Calculated properties

compound & system & theory & remark & reactive adsorption energy from the gas (negative if exothermic) [eV] \\
\hline
CO on amorphous SiO2 bearing 2.1 nm⁻² –OSi(CH3)3 and 2.1 nm⁻² OH & coverage 0.69 per nm², reacted: C2H3O (with CH3 from the surface, on Si) & r2SCAN+rVV10 & not checked against measurements; one small patch, and a learned potential made the glass; the surface is metastable, as it has a lower form; other products may be lower & -0.25 \\